Simulation summary

Calculations on Ge on the Bi site in tetragonal scheelite VBiO₄ (I4₁/a, No. 88) (substituted fraction x = 1/4) with r2SCAN+rVV10 yield a substitution energy of 1.92 eV.